DFT results

formula	method	remark	lowest-barrier direction's hop activation energy [eV]
a single Cu adatom on Cu(111) with a quarter monolayer of I	r²SCAN+rVV10	not checked against measurements; the added element's arrangement is assumed	0.137
single Mo adatom on a coherently strained Pd bilayer on a substrate of Ru(0001)	r²SCAN+rVV10	not checked against measurements; functionals disagree on its spin; the added element's arrangement is assumed	0.106
Ru adatom on Ta(110)	PBEsol	the same calculation in r2SCAN+rVV10 missed its lab check on barriers	0.670
single Cu adatom on a coherently strained Mo bilayer on a substrate of W(110)	PBEsol	not checked against measurements; the added element's arrangement is assumed	0.259
lone cobalt adatom on a pseudomorphic Pd monolayer film on Mo(110)	PBEsol	not checked against measurements; the added element's arrangement is assumed	0.484